Computed values

amorphous Hf–Y–Sr–O–N (28.5 at.% Hf, 4.3 at.% Y, 2.9 at.% Sr, 60.5 at.% O and 3.9 at.% N)
functional: r²SCAN
remark: a learned potential made the glass
static dielectric constant: 18.7